{"compound": "Pb2Hg3S5", "space_group": "#119", "method": "LDA", "formation energy from the elements [eV per atom]": -0.27}